Simulation summary

Formula	System	Method	Nearest-neighbour Au–Se distance, charge state -1 [Å]	Gold displacement from the lattice site in the -1 charge state [Å]
rock salt lead monoselenide	Au-for-Pb substitution	DD-RSH-CAM	2.47	1.36